Within r2SCAN+rVV10 with HSE06 band edges, Ni(111) on CaF2(110) (fluorite structure) is found to have an electron barrier of 4.32 eV.
Within r2SCAN+rVV10 with HSE06 band edges, the CaAl₄O₇(110) [C2/c]/ZrO₂(110) [P2₁/c] interface is found to have a valence offset (film less substrate) of -0.10 eV and a conduction offset (film less substrate) of 0.58 eV.
Pm-3m Ca3BiN(100) on C2/m Y2Si2O7(010) was studied in r2SCAN+rVV10, where its work of separation equals 1.44 J/m², its shortest distance across equals 2.08 Å and its interface dipole equals 0.17 eV.
a Pt(111) coating on ZnAl₂O₄(001) (spinel structure) was studied in r2SCAN+rVV10 with HSE06 band edges, where its electron barrier equals 3.24 eV.